Calculated properties

When an N atom (in C2CoNO3; bonded to O and Co) of the adsorbed product of the step Co(CO)3(NO) → Co(CO)2(NO)* + CO on β-Si3N4 (0001) facet functionalized with NH2 at 6.0/nm² and NH at 6.0/nm² (coverage 0.67 × 10¹⁴ cm⁻²) is calculated with r2SCAN on r2SCAN+rVV10 geometries (remark: the product may have lower forms; less sure, as electrons probably drifted into a level that the hole pulls down), the Bader charge of N with the core hole (hole charge included) is -0.30 e and the ΔN_Bader of the adsorbate (core-hole state minus ground state, overestimates charge transfer) is 0.24. When SiH3N(C(CH3)(NCH(CH3)2))(CH(CH3)2)* → iPr-amd* + SiH3* on Ni/Si-terminated NiSi(010) (axes b < a < c) (iPr-amd: N,N'-diisopropylacetamidinate) is calculated with harmonic transition-state theory on rev-vdW-DF2 (remark: this method missed its lab check on barriers; a pose with a barely broken bond is lower; the surface itself rearranges; the barrier may be too low, as DFT didn't follow the whole path), the log10 of the reverse rate coefficient in s⁻¹ per surface site at 300 °C, for unit coverages of the reacting species is -0.2. When niobium incorporated on the aluminum sublattice in AlIn3As4 in P-43m, #215 (alloy with an ordered atomic arrangement) is calculated with r2SCAN+rVV10 (remark: the spin is unsure), the number of singly occupied orbitals in the +2 charge state is 0.0, the number of singly occupied orbitals in the +1 charge state is 1, the number of singly occupied orbitals in the 0 charge state is 2, the local magnetic moment on the Nb atom in charge state +1, within its PAW sphere is 0.73 Bohr magnetons and the local magnetic moment on the Nb atom in charge state 0, within its PAW sphere is 1.32 Bohr magnetons. When a gas-phase ligand-exchange intermediate (reactants Pt(CH2CHCH2)2 + Si2H6, products PtH(CH2CHCH2) + CH2CHCH2SiH2SiH3) (on the singlet surface, with no reacting bonds present except the existing Pt–C and the new Pt–H) is calculated with PW6B95-D3(BJ)//ωB97X-D3(BJ) (remark: not checked against measurements), the enthalpy at 298 K with respect to the infinitely separated reactants is -11.6 kJ/mol. We ran PBEsol on HSE06 geometries on the yttrium-fluorine pair (Y_Zr–F_O) in monoclinic zirconium(IV) oxide (charge -1, spin 1/2, on the O site with 3 Zr at a mean 2.09 Å, about C1 symmetry, nucleus: Zr with 6 O at 2.09 to 2.30 Å and 1 F at 2.18 Å, with the most spin) (remark: not checked against measurements) and found that its ⁹¹Zr quadrupole coupling constant C_Q is -16.6 MHz. We ran r2SCAN+rVV10 on Pca2₁ Hf0.5Zr0.5O2 with Al on 3.12% and P on 3.12% of the cation sites (σ = 0, one Hf15Zr15AlPO64 SQS supercell, coherent polarization reversal with polar/spacer layer exchange) (remark: not checked against measurements) and found that its energy difference between the reversed and initial states at fixed dopant positions is -14.0 meV per formula unit and its ferroelectric polarization P_s along c, half of the total reversal 2P_s is 44.0 μC/cm². We ran r2SCAN+rVV10 on the perovskite polymorph of KTaO3 (film orientation: (111), biaxial strain: -2%, SG: R-3m) (remark: not checked against measurements) and found that its effective coordination number of Ta is 6, its maximum tantalum offset with respect to its site in the ideal structure is 0.00 Å and its maximum oxygen offset with respect to its site in the ideal structure is 0.00 Å. We ran r2SCAN on InSb (space group F-43m) doped with 4.5×10²⁰ cm⁻³ Ca occupying 3.12% of the In sublattice (non-SOC calculation, ordered array of charge-neutral dopants, undoped r2SCAN+rVV10 cell parameters) (remark: not checked against measurements) and found that its computed undoped host band gap is 0.106 eV. When the etch step (*Ge)2SiCl2 + H(g) → (*Ge)SiHCl2 + *Ge• (H• breaking the Si-Ge back bond, from the Si side; once the site has reacted with 1 Cl2) on Cl/Si0.5Ge0.5(100)-(2×1) at a coverage of one Cl on each dimer atom (initial bond lengths of one Si at the site: Si–Cl 2.03, 2.09 Å and Si–Ge 2.37, 2.43 Å, 2.43 Å bond cleaved, 1.22 nm² cell) is calculated with transition-state theory on HSE06-D3(BJ)//r2SCAN+rVV10 (remark: this method missed its lab check on barriers; a lower path may exist; for an etchant aimed at that atom, though a free one may go elsewhere; includes the strain of a crowded layer; one random arrangement of the alloy; semilocal DFT tends to lower or remove radicals' barriers; the saddle may be that of another motion), the log₁₀ of the barrier-crossing rate (s⁻¹ per free site) from the gas phase at 25 °C and 1 Torr is 3.8, the log₁₀ of the barrier-crossing rate (s⁻¹ per free site) from the gas phase at 250 °C and 1 Torr is 4.3 and the log₁₀ of the barrier-crossing rate (s⁻¹ per free site) from the gas phase at 600 °C and 1 Torr is 4.7. When a surface O atom (bonded to 2 Hf, and to Si of the adsorbate; 0.1 Å below the adsorbate-free surface's top heavy atom) beside intact adsorbed SiCl4 on hydroxylated monoclinic HfO2 (001) facet with 7.6 μ-OH groups per nm² (coverage 0.95 × 10¹⁴ cm⁻²) is calculated with PBEsol ΔSCF on r2SCAN+rVV10 geometries (remark: its lab check passed, but had no case like this), the binding energy E_b of the oxygen 1s level with respect to the vacuum level of the surface without adsorbates (calibrated to one measured line) is 536.56 eV and the ΔE_B(O 1s) relative to the substrate line is 1.16 eV. When a free-standing (110) film of 6 cation layers cut from rutile (P42/mnm) TiO2 (2×1 cell, bare, doped with 2 Dy for Ti and 1 O vacancy per 38 Å² cell, dopants in the second cation layer) is calculated with r2SCAN on r2SCAN+rVV10 geometries (remark: the same calculation in r2SCAN+rVV10 missed its lab check), the segregation energy of Dy from the film's middle, negative if favorable is -0.237 eV per Dy. When oxygen vacancy (V_O) close to the interface between amorphous Y2O3 and amorphous SiO2 (depth 3.7 Å from interface 1 into amorphous Y2O3, site bonded to 3 Y, E_F at VBM(a-Y2O3), relative to gas-phase O2 molecules) is calculated with r2SCAN (remark: one site in one model; a lower structure may be missing; not checked against measurements), the ΔE_f, charge state +2 is 0.02 eV. We ran LAK on r2SCAN geometries on InSb (space group F-43m) doped with 4.5×10²⁰ cm⁻³ Te occupying 3.12% of the Sb sublattice (non-SOC calculation, ordered array of charge-neutral dopants, undoped r2SCAN+rVV10 cell parameters) (remark: not checked against measurements) and found that its number of conduction electrons per impurity atom is 1. When a Ga atom (bonded to 4 O; 1.78 Å from the defect) at an O vacancy (charge +2; the missing O was bonded to 3 Ga; nearest metals Ga at 1.8 Å, Ga at 1.8 Å, Ga at 2.3 Å, Zn at 3.3 Å and Zn at 3.4 Å) in amorphous Ga-Zn-O with Ga:Zn = 1:1 is calculated with r2SCAN (remark: not checked against measurements; a learned potential made the glass; includes a lasting rearrangement of the glass; without the cell's charged background, about 0.2 eV higher per unit of positive charge; with the core hole its sign may differ), the initial-state contribution to the Ga 1s binding energy shift from the average over Ga atoms in the defect-free film is 0.75 eV and the initial-state Ga 1s core-level binding energy shift relative to the same atom in the defect-free structure is 0.41 eV. We ran HSE06 on r2SCAN geometries on zinc-blende SiC (3C, F-43m) with 3.12% Ti substitution on the Si sublattice (1.5×10²¹ dopants/cm³) (neutral dopants on a regular lattice, r2SCAN cell of the dopant-free crystal, SOC off) (remark: not checked against measurements) and found that its first moment of the lowest Ti d conduction-band level above the VBM is 3.91 eV, its lower band edge of the lowest Ti d resonance in the conduction band, referenced to the valence band maximum is 3.91 eV, its top of the lowest Ti d level in the conduction band above the valence band edge is 3.91 eV, its filling fraction of the lowest-lying Ti d state in the conduction band is 0.0 % and its titanium share of the lowest Ti d band in the conduction band is 80 %. We ran optB88-vdW//rev-vdW-DF2 on Ir(hfac)(CO)2 adsorbed on Ir(211) precovered with 7.7 CO per nm² (1.82 nm² cell, hfac: hexafluoroacetylacetonate) (remark: the same calculation in rev-vdW-DF2 missed its lab check on clean surfaces; it may split as it lands; an adsorbed state may be short-lived) and found that its weakening of adsorption relative to the clean surface (positive if weaker) is 2.70 eV. When a C atom (in C5HF6O2; bonded to H and 2 C) of reacted hexafluoroacetylacetone (enol) (split into C5HF6O2 (on Zn) and H (on O)) on wurtzite ZnO(10-10) hydroxylated to 3.0 terminal and 3.0 bridging OH plus 3.0 adsorbed H2O per nm² (coverage 0.75 × 10¹⁴ cm⁻²) is calculated with PBEsol ΔSCF on r2SCAN+rVV10 geometries (remark: not checked against measurements; other products may be lower), the C 1s XPS chemical shift with respect to gaseous hfacH (C bonded to H and 2 C) is -2.29 eV. When an ordered monolayer of the thiol C18H38S (R-SH → RS* + ½ H2, R = octadecyl) on clean TiC(100) surface (3.57 molecules/nm², 1 per cell) is calculated with optB88-vdW on rev-vdW-DF2 geometries (remark: not checked against measurements; noisy by about 0.05 eV), the work function of the surface without the monolayer is 4.70 eV. We ran HSE06 on r2SCAN+rVV10 geometries on the wurtzite polymorph of GaN with As substituting for 2.08 of every 100 anions (Ga48N47As supercell, zero stress) (remark: this method missed its lab check) and found that its computed band gap E_g (counting any defect levels) is 2.66 eV. We ran r2SCAN molecular dynamics on the recoil ejection of ZnCl from the surface of initially bare amorphous InGaZnO4, then modified (added HCl: 6.0 per nm²) (kick along the outward normal to the group ZnCl as a whole, which has 1 Zn-O and 2 Zn-Cl bonds to the surface and whose Zn lies 1.76 Å below the highest atom, 1.16 nm² cell at 0 K, one trajectory after a recoil of 4.814 eV, the departing fragment being the kicked atoms with any ligands that hung on them, less any that have broken away) (remark: may be off, as the trajectory didn't conserve energy well; a learned potential made the glass) and found that its fragment rise at 181.3 fs is 3.51 Å and its fragment rise at 245.8 fs is 4.00 Å. When sulfur incorporated on the oxygen sublattice in HfZrO4 (hafnium zirconate) in Pc, #7 (on the O sublattice with 2 Hf and 2 Zr neighbours, average bond length 2.19 Å, total magnetization 1 μB for q = +5 and 0 μB for q = +4, in a metastable structure at q = +5) is calculated with HISS (remark: it has rearranged away from the named sites; one charge is never the lowest (negative U); an unsure charge correction; a lower structure may be missing; the host itself traps this carrier about as well; this method missed its lab check), the charge-state transition level (+5/+4) referenced to the VBM is 0.52 eV and the charge-state transition level (+5/+4) under the CBM is 5.97 eV. We ran r2SCAN on an O atom (bonded to 2 In and 2 Zn; 3.79 Å from the defect) at two interstitial H from a split H2 (charge 0; as one H on metal and a hydroxyl; the metals nearest to either H are Zn at 1.6 Å, Zn at 2.4 Å, Zn at 2.4 Å, Zn at 2.5 Å and In at 2.6 Å) in amorphous In-Zn-O with In:Zn = 1:2 (remark: not checked against measurements; a learned potential made the glass; with the core hole its sign may differ) and found that its initial-state contribution to the O 1s binding energy shift from the average over O atoms in the defect-free film is 0.17 eV and its initial-state O 1s core-level binding energy shift relative to the same atom in the defect-free structure is 0.08 eV. We ran binary-encounter-Bethe (BEB) theory on Hartree-Fock orbitals with an ωB97M-V threshold on gaseous Nb(iPr)Cl4 (name: tetrachloro(isopropyl)niobium) (remark: not checked against measurements) and found that its total electron ionization (EI) cross-section maximum is 23.4 Å² and its electron energy at the peak of the ionisation cross section is 74 eV. We ran r2SCAN+rVV10 on the band of the C-H stretch of CH3 bonded to three Mo (one mode per cell) at the reacting site after the step AlMe2(OiPr) → AlMe(OiPr)* + Me* on clean Mo(110) surface (1.1 nm² surface cell) (remark: the product may have lower forms) and found that its bond length averaged over the stretching bonds is 1.111 Å and its longitudinal Cartesian force constant between the bonded atoms is 26.2 eV/Å². We ran r2SCAN+rVV10 on the reaction AsH2* + H* → AsH* + H2(g) (elimination from an adsorbed fragment; the group's H leaves with the other site's H) at the two atoms of one dimer (Ge-AsH2 and Ge-H) on otherwise H-covered Ge(001)-2×1 (2.56 nm² cell) (remark: not checked against measurements; the path's product lies well above the lowest) and found that its E_rxn to fully separated products is 1.71 eV, its ΔE_rxn (adsorbed products, before desorption) is 1.68 eV and its desorption energy E_des (gaseous product) is 0.03 eV. We ran rev-vdW-DF2 on CH3 adsorbed on Al-terminated γ-TiAl(110) precovered with 17.5 Al per nm² (1.37 nm² cell) and found that its shortest C-Al distance (adsorbate C, surface Al) is 2.00 Å and its d(C–H) in the adsorbate is 1.10 Å. We ran r2SCAN-D4//ωB97X-D3(BJ) on the gas-phase ligand exchange Mo(CH2CHCH2)Cp(CO)2 + BCl3 → MoCpCl(CO)2 + BCl2CH2CHCH2 (remark: not checked against measurements) and found that its singlet TS enthalpy at 298 K with respect to the isolated reactants (step 2 of 2) is 41.4 kJ/mol. When a lone Hf adatom at a square-microfaceted A step on Ru(0001) is calculated with transition-state theory on RPBE with PBEsol's prefactor (remark: the same calculation in r2SCAN+rVV10 missed its lab check on barriers), the single-path rate of adatom descent at the step via the hopping mechanism at 25 °C is 0.35 s⁻¹, the single-path rate of adatom descent at the step via the hopping mechanism at 100 °C is 120 s⁻¹, the single-path rate of adatom descent at the step via the hopping mechanism at 250 °C is 100000 s⁻¹ and the single-path rate of adatom descent at the step via the hopping mechanism at 400 °C is 4.2e+06 s⁻¹. We ran binary-encounter-Bethe (BEB) theory on G0W0 levels//ωB97X-D3(BJ) on gaseous SiBr2I2 (name: dibromodiiodosilane) (remark: not checked against measurements) and found that its electron energy at the peak of the ionisation cross section is 56 eV. When HfO2 in the tetragonal P42/nmc phase with 6.25% barium and 6.25% tungsten substitution on the cation sublattice (fully relaxed, single Hf28Ba2W2O64 SQS) is calculated with LDA (remark: the same calculation in r2SCAN+rVV10 missed its lab check; the tetragonal cell is distorted, and is tetragonal only on average), the relative energy (polar Pca2_1 phase = 0) is -6.4 meV per formula unit. We ran HSE06 on r2SCAN geometries on an In atom (neighbours O at 2.03, 2.09, 2.10, 2.20 and 2.27 Å; nearest metal Zn at 3.08 Å; 2.49 Å from the defect) at interstitial H (charge +1; as a hydroxyl; nearest metals In at 2.5 Å, In at 2.5 Å, In at 2.8 Å, In at 3.0 Å and In at 3.3 Å) in amorphous oxide with a metal composition of In:Ga:Zn = 4:1:1 (remark: such values missed their lab check, which had only other elements; a learned potential made the glass) and found that its C_Q(¹¹⁵In) is -220 MHz and its electric field gradient asymmetry parameter is 0.56. We ran HSE06 on Si_C near the 4H-SiC(0001)/Al2O3 interface (interface 2 between Al2O3 and the C face, (000-1), of 4H-SiC, site 0.5 Å into the 4H-SiC, bonded to 1 O and 3 Si) (remark: one site in one model; not converged with the cell's size; this method missed its lab check) and found that its trap energy E_T − E_V for the +2/+1 transition, with E_V of 4H-SiC is 0.18 eV, its +2/+1 charge-transition level with respect to the 4H-SiC CBM, positive below it is 2.95 eV, its (+2/+1) charge transition level above the VBM of amorphous Al2O3 is 2.64 eV, its thermodynamic transition level (+2/+1), energy below the conduction band minimum of amorphous Al2O3 is 2.80 eV, its trap energy E_T − E_V for the +1/0 transition, with E_V of 4H-SiC is 0.54 eV and its +1/0 charge-transition level with respect to the 4H-SiC CBM, positive below it is 2.60 eV.